First-principles data

Calculations on layer of I adatoms on the (100) surface of CoSi with mixed Co-Si termination (lateral cell area: 1.17 nm²) with optB88-vdW//rev-vdW-DF2 (remark: not checked against measurements) yield a mean energy of formation per adsorbate from I2(g) at 0.9 per nm² of -1.59 eV, a mean energy of formation per adsorbate from I2(g) at 1.7 per nm² of -1.61 eV, a mean energy of formation per adsorbate from I2(g) at 2.6 per nm² of -1.61 eV, a mean energy of formation per adsorbate from I2(g) at 3.4 per nm² of -1.62 eV, a mean energy of formation per adsorbate from I2(g) at 4.3 per nm² of -1.62 eV and a mean energy of formation per adsorbate from I2(g) at 5.1 per nm² of -1.62 eV. Calculations on layer of P adatoms on the (110) surface of CoAl with mixed Al-Co termination (lateral cell area: 0.91 nm²) with rev-vdW-DF2 (remark: not checked against measurements; lies above a mixture of thinner and denser layers in rev-vdW-DF2) yield a mean energy of formation per adsorbate from PH$_{3}$(g) and H$_{2}$(g) at 14.3 per nm² of -0.92 eV. Calculations on an adlayer of atomic Br on Si-terminated NbSi2(10-12) (1.53 nm² cell) with optB88-vdW//rev-vdW-DF2 (remark: not checked against measurements; the surface itself rearranges) yield a mean energy of formation per adsorbate from Br$_{2}$(g) at 6.5 per nm² of -1.87 eV, a mean energy of formation per adsorbate from Br$_{2}$(g) at 7.8 per nm² of -1.74 eV and a mean energy of formation per adsorbate from Br$_{2}$(g) at 9.1 per nm² of -1.57 eV. Calculations on layer of H adatoms on the (111) surface of NiSi with mixed Ni-Si termination (lateral cell area: 1.16 nm²) with optB88-vdW//rev-vdW-DF2 (remark: not checked against measurements) yield a mean energy of formation per adsorbate from H$_{2}$(g) at 0.9 per nm² of -0.61 eV, a mean energy of formation per adsorbate from H$_{2}$(g) at 2.6 per nm² of -0.62 eV, a mean energy of formation per adsorbate from H$_{2}$(g) at 5.2 per nm² of -0.43 eV, a mean energy of formation per adsorbate from H$_{2}$(g) at 7.8 per nm² of -0.27 eV, a mean energy of formation per adsorbate from H$_{2}$(g) at 13.0 per nm² of -0.18 eV and a mean energy of formation per adsorbate from H$_{2}$(g) at 15.5 per nm² of -0.11 eV. With optB88-vdW//rev-vdW-DF2, we obtain for an adsorbed layer of CHC on Si-terminated NiSi$_{2}$(111) (lateral cell area: 1.15 nm²) (remark: not checked against measurements) a mean energy of formation per adsorbate from CH$_{4}$(g) and H$_{2}$(g) at 0.9 per nm² of 3.68 eV. Calculations on an adsorbed layer of fluorine atoms on the Si termination of C49-TiSi$_{2}$(021) (lattice constants a < c < b) (lateral cell area: 1.36 nm²) with optB88-vdW//rev-vdW-DF2 (remark: not checked against measurements; the surface itself rearranges; may be far too high, as forms that rebuild the surface were set aside) yield a mean energy of formation per adsorbate from F$_{2}$(g) at 13.3 per nm² of -4.03 eV and a mean energy of formation per adsorbate from F$_{2}$(g) at 18.4 per nm² of -3.99 eV. With optB88-vdW//rev-vdW-DF2, we obtain for surface-bound CH$_{3}$O on the (111) facet of molybdenum (lateral cell area: 1.2 nm²) (remark: the surface itself rearranges; a forced packing, past saturation) an adsorbate formation energy, averaged over all adsorbates at 14.1/nm², with respect to CH$_{4}$(g), H$_{2}$O(g) and H$_{2}$(g) of 0.69 eV. With optB88-vdW//rev-vdW-DF2, we obtain for adsorbed CH$_{3}$O on Si-terminated PtSi(011), with lattice axes ordered b < a < c (lateral cell area: 1.58 nm²) (remark: not checked against measurements; the surface itself rearranges) an adsorbate formation energy, averaged over all adsorbates at 5.7/nm², with respect to CH$_{4}$(g), H$_{2}$O(g) and H$_{2}$(g) of -0.49 eV and an adsorbate formation energy, averaged over all adsorbates at 6.3/nm², with respect to CH$_{4}$(g), H$_{2}$O(g) and H$_{2}$(g) of -0.37 eV. Calculations on atomic oxygen adsorbed as a layer on Rh(111) (lateral cell area: 1.01 nm²) with RPBE//rev-vdW-DF2 yield a mean energy of formation per adsorbate from O$_{2}$(g) at 1.0 per nm² of -1.75 eV, a mean energy of formation per adsorbate from O$_{2}$(g) at 4.0 per nm² of -1.68 eV, a mean energy of formation per adsorbate from O$_{2}$(g) at 6.0 per nm² of -1.56 eV, a mean energy of formation per adsorbate from O$_{2}$(g) at 7.9 per nm² of -1.47 eV, a mean energy of formation per adsorbate from O$_{2}$(g) at 9.9 per nm² of -1.30 eV and a mean energy of formation per adsorbate from O$_{2}$(g) at 11.9 per nm² of -1.12 eV. Calculations on a layer of adsorbed (CH$_{3}$)$_{3}$CN on Mo/Si-terminated tetragonal MoSi$_{2}$(110) (lateral cell area: 1.61 nm²) with optB88-vdW//rev-vdW-DF2 (remark: not checked against measurements) yield an adsorbate formation energy, averaged over all adsorbates at 0.6/nm², with respect to CH$_{4}$(g), NH$_{3}$(g) and H$_{2}$(g) of 1.14 eV, an adsorbate formation energy, averaged over all adsorbates at 1.2/nm², with respect to CH$_{4}$(g), NH$_{3}$(g) and H$_{2}$(g) of 1.17 eV, an adsorbate formation energy, averaged over all adsorbates at 1.9/nm², with respect to CH$_{4}$(g), NH$_{3}$(g) and H$_{2}$(g) of 1.20 eV, an adsorbate formation energy, averaged over all adsorbates at 2.5/nm², with respect to CH$_{4}$(g), NH$_{3}$(g) and H$_{2}$(g) of 1.38 eV and an adsorbate formation energy, averaged over all adsorbates at 3.1/nm², with respect to CH$_{4}$(g), NH$_{3}$(g) and H$_{2}$(g) of 1.60 eV. Calculations on an adsorbed layer of CH$_{3}$C on Al-terminated Al$_{3}$Ti(110) (lateral cell area: 1.4 nm²) with optB88-vdW//rev-vdW-DF2 (remark: not checked against measurements; the surface itself rearranges) yield a mean energy of formation per adsorbate from CH$_{4}$(g) and H$_{2}$(g) at 5.7 per nm² of 2.01 eV and a mean energy of formation per adsorbate from CH$_{4}$(g) and H$_{2}$(g) at 7.1 per nm² of 2.09 eV. With rev-vdW-DF2, we obtain for CH$_{3}$C adlayer/TiSi(210) (Si-terminated, b < c < a) (lateral cell area: 0.97 nm²) (remark: not checked against measurements; the surface itself rearranges) a mean energy of formation per adsorbate from CH$_{4}$(g) and H$_{2}$(g) at 10.3 per nm² of 2.43 eV.